DFT results

crystal & space group & system & functional & remark & result & expt. \\
\hline
tetragonal Fr$_{2}$TaOCl$_{5}$ & I4mm & (100) surface plane, 7.1 Å film & HISS & - & CBM depth below vacuum 3.18 eV & - \\
orthorhombic SrCu$_{3}$O$_{4}$ & Cmmm & - & DFT (r2SCAN) & - & largest on-site spin moment 0.573 Bohr magnetons & - \\
hexagonal Ti$_{4}$AlC$_{3}$ & P6$_{3}$/mmc & boron replacing carbon (site 1 of 2), 16.7% B & DFT (r2SCAN) & - & cell parameter a 3.079 Å; c-axis length 23.82 Å; avg. dopant–NN distance (6 neighbors) 2.236 Å; relative change in volume per atom 1.429 % & - \\
rhombohedral Pt$_{3}$Se$_{4}$ & R-3m & neutral nitrogen at an interstitial site, 28-atom cell & r²SCAN+rVV10 & - & max. displacement of host atoms 0.521 Å & - \\
GdSI & - & nanosheet & DFT (r2SCAN) & - & CBM depth below vacuum 4.16 eV & - \\
tetragonal TaMo$_{2}$MnRu$_{2}$ & I4/mmm & - & DFT (r2SCAN) & doubtful: the cell and its end members may not have kept one structure & alloy formation enthalpy from the P4/mmm parent compounds Ta$_{3}$MnRu$_{2}$ and Mo$_{3}$MnRu$_{2}$ 102.2 meV per atom & - \\
Pt6PdSn & P4/mmm & neutral Sn vacancy, 32-atom cell & DFT (PBEsol) & - & mean density of states in a window of roughly ±0.4 eV centred on E$_{F}$ 1.091 states/eV per atom & - \\
Mg3N2 & R-3c & - & hybrid DFT (HSE06) & - & E$_{form}$ -0.73 eV/atom & Mg3N2 (Ia-3): formation enthalpy -460.66 kJ/mol (298 K) \\
Mg2Cd2ZnS5 & Imm2 & (100) surface, 8.0 Å film & vdW-DF2 & doubtful: it includes the strain energy of another functional's geometry & γ$_{surf}$ 0.54 J/m^2 & - \\
orthorhombic Ge$_{3}$Si$_{3}$C$_{2}$ & Pmm2 & - & DFT (PBEsol) & - & mean density of states in a window of roughly ±0.4 eV centred on E$_{F}$ 0.096 states/eV per atom & - \\
tetragonal Ti$_{5}$Mn$_{4}$Fe & P4/mmm & (101) surface plane, 8.6 Å film & DFT (PBEsol) & - & calculated E$_{gap}$ 0.00 eV & - \\
Ca3Ag3PSb2 & P-62m & - & DFT (PBEsol) & - & VRH shear modulus G 36.86 GPa; Hill Young's modulus E$_{H}$ 92.51 GPa; C$_{11}$ 112.3 GPa; C$_{12}$ 41.77 GPa; C$_{13}$ 37.84 GPa; C$_{33}$ 106.6 GPa & - \\
Ag2GeSbS4 & Pmn21 & (010) surface, 12.0 Å film & DFT (PBEsol) & - & mean density of states in a window of roughly ±0.2 eV centred on E$_{F}$ 0.180 states/eV per atom & - \\
LaBr$_{3}$ & - & (0001) thin film, about 11 Å thick, with Cl for the outermost Br & DFT (LDA) & - & CBM depth below vacuum 3.16 eV & - \\
Y3ZnAl2 & P-3m1 & - & DFT (r2SCAN) & - & calculated E$_{gap}$ 0.00 eV & - \\
hexagonal Cu$_{3}$In & P6$_{3}$/mmc & - & DFT (r2SCAN) & - & volume 13.9 Å^3/atom & - \\
monoclinic Zr$_{3}$TiMo$_{2}$N$_{6}$ & C2/m & (110) surface plane, 8.9 Å film & r²SCAN+D3(BJ) & - & γ$_{surf}$ 1.86 J/m^2 & - \\
monoclinic Cd$_{2}$Hg$_{2}$ZnS$_{5}$ & Cm & - & Stillinger-Weber (force field) & - & bulk elastic modulus 66 GPa & - \\
orthorhombic Ga$_{5}$PAs$_{4}$ & Imm2 & (100) surface plane, 6.0 Å film & DFT (r2SCAN) & - & CBM depth below vacuum 4.78 eV & - \\
CdI2 & - & sheet & hybrid DFT (HSE06) & - & ionisation energy 7.05 eV & - \\
rhombohedral CaPd$_{2}$NiGa$_{4}$ & R-3m & (10-10) surface plane, 3.6 Å film & HISS & doubtful: it includes the strain energy of another functional's geometry & γ$_{surf}$ 1.25 J/m^2 & - \\
trigonal K$_{2}$BaTa$_{3}$O$_{9}$ & P-3m1 & - & MS0 & - & mean density of states in a window of roughly ±0.4 eV centred on E$_{F}$ 0.146 states/eV per atom & - \\
orthorhombic La$_{5}$PAs$_{4}$ & Immm & (100) surface plane, 4.3 Å film & hybrid DFT (HSE06) & - & ionisation energy 3.70 eV & - \\
monoclinic CdSnGe$_{2}$O$_{6}$ & C2/c & (001) surface plane, 7.9 Å film & hybrid DFT (HSE06) & - & ionisation energy 5.82 eV & - \\